Calculated properties

| Crystal | Space group | System | Functional | Remark | Result |
|---|---|---|---|---|---|
| a-In–Ga–Zn–O with cation ratio In:Ga:Zn = 5:1:6 | - | O atom (bonded to 1 In and 3 Zn at 1.94 to 2.13 Å), non-defective cell, melt-quench realization 7 | HSE06 on r2SCAN geometries | such values missed their lab check; a learned potential made the glass | ¹⁷O quadrupolar coupling constant C_Q -1.27 MHz |
| α-AlF₃(011̄2), 5c site | - | ligand transfer F* + Al(C2H5)3 → C2H5* + AlF(C2H5)2, which hands C2H5 to a top Al atom (originally bonded to 5 F), 1.92 nm² supercell | RPBE//r2SCAN+rVV10 | not checked against measurements; the product has a lower form | reaction energy from the most strongly bound state found to the separated products 1.94 eV |
| NH₃-induced splitting of Ti(OH)₃-OTi(OH)₃ (TiO₂ model cluster) at its Ti–O bond under aqueous conditions | - | 1 M etchant, 3 more waters treated explicitly, bond from the metal to the incoming group forms first | PBE0-D3(BJ)/SMD//B3LYP-D4 | this method missed its lab check; the change with temperature is unreliable; B3LYP-D4 and ωB97M-V disagree, so the saddle may be misplaced; the metal has fewer neighbors than in many solids, so may react far more easily than its film; the metal may hold too few waters; ωB97M-V's barriers on metals are below measured ones; forms with a further bridge, which can be much lower, were left out | decadic logarithm of the Eyring–Polanyi rate per bond in s⁻¹ at 80 °C with etchant at 1 mol dm⁻³ 2.3 |
| tungsten silicide | I4/mmm | Fe at an interstitial site | PBEsol on r2SCAN geometries | not checked against measurements; may not be converged with the cell's size | dissolution energy of Fe, referenced to bulk Fe 3.14 eV |
| a-In–Ga–Zn–O with cation ratio In:Ga:Zn = 1:3:6 | - | O atom (bonded to 2 Ga and 1 Zn; 3.61 Å from the defect) at interstitial H (charge +1; as a hydroxyl; nearest metals Zn at 2.5 Å, Ga at 2.7 Å, In at 2.8 Å, Zn at 3.0 Å and Zn at 3.1 Å) | r²SCAN | such values missed their lab check; a learned potential made the glass | ¹⁷O quadrupolar coupling constant C_Q 5.90 MHz; ηQ 0.38 |
| Sn diffusion along the Σ3(112)[11̄0] symmetric tilt GB in fcc Rh | - | - | r²SCAN | this method missed its lab check | Sn_Rh–V_Rh pair migration barrier along [11̄0] 1.36 eV; Sn_Rh–V_Rh pair migration barrier along [111̄] 1.50 eV; Em of the Sn interstitial/interstitialcy along [11̄0] 0.91 eV; Em of the Sn interstitial/interstitialcy along [111̄] 1.06 eV |
| monoclinic (P21/c) Hf0.75Zr0.25O2 with Ge on 6.25% of the cation sites | - | stress-free, one quasi-random Hf23Zr7Ge2O64 cell | DFT-LDA | not checked against measurements | mean high-frequency relative permittivity 5.04 |
| a-In–Ga–Zn–O with cation ratio In:Ga:Zn = 3:2:1 | - | O atom (bonded to 2 In and 1 Ga; 3.78 Å from the defect) at an O vacancy (charge 0; the missing O was bonded to 2 In, 1 Ga and 1 Zn; nearest metals In at 1.7 Å, Ga at 1.8 Å, Zn at 2.2 Å, In at 2.4 Å and In at 3.4 Å) | r²SCAN | such values missed their lab check; a learned potential made the glass | ¹⁷O quadrupolar coupling constant C_Q 4.85 MHz; ηQ 0.61 |
| SnSSe on GaSe with the Se plane at the interface (Se-Sn-S upward), AbbA CaB stacking | - | stacking listed bottom to top, anions in uppercase, layers strained to a common in-plane lattice constant | rev-vdW-DF2 with spin-orbit coupling | not checked against measurements | VBM relative to the vacuum level above (at 0.21 of the way from Γ to K) -6.220 eV; wavefunction weight on layer 1 from the bottom at the valence band edge Ev 84 %; wavefunction weight on layer 2 from the bottom at the valence band edge Ev 16 %; EC(M) − E_vac,top -5.700 eV; projected weight of the lowest-energy conduction band state on layer 1 from the bottom 2 %; projected weight of the lowest-energy conduction band state on layer 2 from the bottom 98 % |
| LaF3(0001) | - | ligand transfer F* + HfCl4 → Cl* + HfFCl3, which hands Cl to a top La atom (originally bonded to 9 F), 1.33 nm² cell | transition-state theory on r2SCAN+rVV10 | this method missed its lab check on barriers; a higher saddle may lie on the way; a lower path may exist; the products lie above the transition state | log10 of the first-order rate constant in s⁻¹ for reaction of the adsorbed reactant at 150 °C 6.1; log10 of the first-order rate constant in s⁻¹ for reaction of the adsorbed reactant at 250 °C 7.4; log10 of the first-order rate constant in s⁻¹ for reaction of the adsorbed reactant at 350 °C 8.3 |
| SiH3SiH2 adsorbed on Si-terminated CoSi2(111) precovered with 2.7 Me-amd per nm² | - | 1.49 nm² cell, Me-amd: N,N'-dimethylacetamidinate | r2SCAN+rVV10//rev-vdW-DF2 | the same calculation in rev-vdW-DF2 missed its lab check on clean surfaces; the layer rearranges into a higher form than its reference, and a lower one may exist; a bond is so stretched that an adsorbate may be little more than its pieces; the layer has a lower arrangement that the search missed; the clean surface was searched harder than the layer; the clean surface's cell may differ in width | change in adsorption energy relative to the clean surface (positive = weaker binding) 1.23 eV |
| hydroxylated monoclinic HfO2(-111), with 2.3 terminal OH and 2.3 bridging OH per nm² | - | band of the O-H stretch of OH bonded to Hf (one mode per cell) at the reacting site before the step O-H* + O-MoO2Cl* → (O)2MoO2* + HCl (earlier: MoO2Cl2 binds at O-H and loses Cl as HCl), 1.3 nm² cell | rev-vdW-DF2 | other bonds also changed, which the equation doesn't show | mean internuclear distance r of the bonds taking part in the stretch 0.972 Å |
| hafnium diboride | P6/mmm | dissolved W, chemical potentials bounded by the elemental phases or spontaneous vacancy formation, competing compounds not considered | r²SCAN | this method missed its lab check; may not be converged with the cell's size; this route is in doubt | equilibrium activation energy Q for diffusion via Hf vacancies in the Hf-rich limit, measured from its lowest-energy site 10.99 eV; activation energy for Hf-vacancy-mediated diffusion at equilibrium under B-rich conditions, referenced to the most stable site 7.78 eV |
| gallium zinc oxide (amorphous, 1 Ga per 1 Zn) | - | O atom (bonded to 2 Ga and 1 Zn; 3.84 Å from the defect) at an O vacancy holding one H (charge +1; as H on metal; the missing O was bonded to 1 Ga and 3 Zn; nearest metals Zn at 2.0 Å, Zn at 2.0 Å, Ga at 2.1 Å, Zn at 2.1 Å and Ga at 3.2 Å) | r²SCAN | such values missed their lab check; a learned potential made the glass | ¹⁷O quadrupolar coupling constant C_Q 4.79 MHz; ηQ 0.75 |
| tungsten mononitride | Pm3̄m | Br trapped at a vacancy of N, Br adjacent to 4 W and 8 N, including the cost of creating the vacancy, HBr as Br source with H₂ as by-product, elemental reservoir for the removed N | r²SCAN | not checked against measurements; the small cell strains the trapped impurity, raising its energy | energy of solution ΔE_sol (ZPE not included) 5.94 eV; E_sol (with ZPE) 5.96 eV |
| aqueous conversion of [Sb(H3SiO4)(OH)2] (trigonal pyramidal, singlet, ligand bound by 1 O, protonated at O ×3) to [Sb(H3SiO4)(OH)2(H2O)] (seesaw, singlet, ligand bound by 1 O, protonated at O ×3) | - | balanced by liquid water; ligand, in any protonation state: silicate | ωB97M-V/SMD//B3LYP-D4 with 12 explicit outer waters and a learned potential's vibrations | not checked against measurements; unsure by about 10 kJ/mol | standard ΔG at 25 °C 13.0 kJ mol⁻¹ |